cubic magnesium manganite was studied in r2SCAN, where its density of states within about 0.4 eV of the Fermi level equals 0.517 states/eV per atom, its spin polarisation near the Fermi level equals 99.99 % and its largest spin moment on one atom equals 3.821 μB.

Within OFR2, SnCdAg2Se2Te2 (No. 39) is found to have a density of states within about 0.4 eV of the Fermi level of 0.289 states/eV per atom.

Within r2SCAN+rVV10, Al6Mn (No. 63) is found to have a density of states within about 0.4 eV of the Fermi level of 0.314 states/eV per atom.

Within LDA, SnGa2NiAg2La3 (No. 38) is found to have a density of states within about 0.4 eV of the Fermi level of 0.685 states/eV per atom.

Within r2SCAN, Nb5TaP6 (No. 38) ((100) plane strained biaxially by -1%) is found to have a density of states within about 0.4 eV of the Fermi level of 0.262 states/eV per atom, an energy relative to the unstrained cell of 3.139 meV/atom and a mean in-plane stress, positive in tension of -3.019 GPa.

cubic scandium dodecaboride was studied in r2SCAN+SOC, where its density of states within about 0.4 eV of the Fermi level equals 0.076 states/eV per atom.

PtTiNb2S8 (P3m1) (at 3 GPa) was studied in optB88-vdW, where its density of states within about 0.4 eV of the Fermi level equals 0.384 states/eV per atom.

Within LDA, Ti4Ni4GeSi3 (Pm) (-1% uniaxial strain along [100]) is found to have a density of states within about 0.4 eV of the Fermi level of 0.539 states/eV per atom.

Within LDA, RuTiSi (No. 62) (remark: doubtful: the average over energy may be far from the value at the Fermi level itself, and can even change the other way) is found to have a density of states within about 0.4 eV of the Fermi level of 0.600 states/eV per atom.

Within PBEsol+SOC, Pd4BaO8 (No. 166) (using the BaNi4O8 cell parameters) (remark: doubtful: the cells may differ in a second way, such as a distortion that only some of them made, so their differences needn't come from the stated change) is found to have a density of states within about 0.4 eV of the Fermi level of 0.650 states/eV per atom.

AlYLaMg (No. 131) was studied in revTPSS, where its density of states within about 0.4 eV of the Fermi level equals 0.792 states/eV per atom.

Nb6C5P (No. 162) was studied in LDA, where its density of states within about 0.4 eV of the Fermi level equals 0.488 states/eV per atom.